First-principles data

formula  space group  case  method  remark  result
Cl-terminated Ge(100)-(2×1) (one Cl per dimer atom)  -  etch step (*Ge)GeCl3 + HF(g) → *GeH + GeCl3F(g) (HF breaking the last Ge-Ge back bond; once the site has reacted with 2 Cl2), simulation box with 1.28 nm² in-plane area  r²SCAN+rVV10  includes the strain of a crowded layer; may include the relief of strain in an etched pit  post-reaction outward dipole of the simulation cell minus that of the pre-reaction surface (any gas-phase product excluded) 0.12 e Å
4H-silicon carbide  -  (Al_Si + O_C) complex, charge-state-specific ground-state geometry  HSE06 hybrid DFT  not checked against measurements  min eig(P_ij), elastic dipole tensor, q = +1, E_F − E_VBM = 0 (positive for expansion) -2.1 eV; intermediate principal value of the force dipole tensor (elastic dipole, positive for dilation of the crystal) in the +1 charge state, E_F at the valence band top 3.4 eV; elastic dipole tensor, max. principal value (q = +1, E_F at VBM, > 0 for expansion) 3.5 eV
ferroelectric o-phase (Pca21) HfO2 (001) layer between two grounded Ta-terminated TaN (111) contacts  -  thickness: 8 cation planes, electrodes: TaN (B1) strained to the film, model: abrupt single-domain, P reference: cubic fluorite  PBEsol on r²SCAN+rVV10 geometries  the same calculation in r2SCAN+rVV10 missed its lab check; an electrode reconstructed; includes any change in the interface's bonding  Φ_n(P away from electrode) − Φ_n(P toward electrode) -0.79 eV
trimolybdenum silicide  #223  interstitial osmium (Os_i) diffusion  optB86b-vdW on r²SCAN geometries  not checked against measurements; a lower, disordered structure isn't counted  3D migration barrier 1.17 eV; highest saddle-point energy along the Os diffusion path relative to bulk Os 7.85 eV; relative energy of the true interstitial configuration, referenced to the most stable configuration with the atom on a host site 0.21 eV; migration barrier for purely interstitial diffusion, without occupying a host lattice site 1.16 eV
aqueous Ge(OH)3-OGe(OH)3 + HF reaction (Ge–O cleavage, GeO2 cluster model)  -  2 additional explicit water molecules, 1 M etchant, associative mechanism  PBE0-D3(BJ)/SMD//B3LYP-D4  this method missed its lab check; the vibrations don't confirm a saddle  Gibbs free energy change from the isolated reactants to transition state 3 (germanium–oxygen bond scission) at 25 °C 24.6 kJ mol⁻¹
In-Ga-Zn oxide (amorphous, 1:3:6 metal atomic ratio)  -  Zn atom (neighbours O at 1.90, 1.93 and 2.08 Å; H at 1.68 Å; nearest metal Ga at 3.05 Å; 1.68 Å from the defect) at an O vacancy with one H 4.0 Å away (charge -1; as H on metal; the missing O was bonded to 2 Ga and 2 Zn; the metals nearest to the vacant site are Ga at 1.3 Å, Zn at 1.8 Å, Zn at 2.0 Å, Zn at 3.1 Å and Ga at 3.6 Å)  r2SCAN meta-GGA  not checked against measurements; a learned potential made the glass; metals trap two of the electrons, and in HSE06 such forms are almost never as stable as charge +1; includes a lasting rearrangement of the glass; without the cell's charged background, about 0.2 eV higher per unit of positive charge; with the core hole its sign may differ  initial-state contribution to the Zn 1s binding energy shift from the average over Zn atoms in the defect-free film 0.02 eV; initial-state contribution to the Zn 1s binding energy shift, referenced to the same atom with no defect present 0.34 eV
zinc-blende GaP  F-43m  Cd on Ga's site next to Mg on Ga's site, charge -1, spin 1/2, about Cs symmetry, nucleus: Cd with 4 P at 2.48 to 2.52 Å, part of the defect, 2.52 Å from the atom with the most spin  PBEsol on HSE06 geometries  the isotropic part lacks core polarization  Fermi contact coupling constant of ¹¹¹Cd 50.9 MHz; b(¹¹¹Cd) [A∥ = a + 2b] -20.9 MHz
cobalt disilicide  #225  random substitution of cobalt by copper, mean over directions with stationary atoms, defect-to-lattice-site ratio 5.8:100, or 17% of the cobalt positions  PBEsol + Kubo-Greenwood  the extrapolation to zero broadening is over 20% unsure  ρ_res 8.8 micro-ohm cm; specific residual resistivity of the defects ρ_0/c 1.5 μΩ cm per % of sites